Computed values

compound	symmetry	case	method	remark	result	measured
K1 La1 O6 Ti2	P4/mmm, tetragonal	neutral potassium vacancy, 40 atoms per supercell, pure elements as reference	LDA	-	defect formation energy 4.63 eV	-
LiF (lithium fluoride)	Fm-3m, cubic	(001)-oriented surface, 4.0-Å-thick slab	PBE+D3(BJ)	doubtful: it includes the strain energy of another functional's geometry	γ_surf 0.57 J m⁻²	LiF (Fm-3m): surface energy = 0.34 J/m² (single crystal)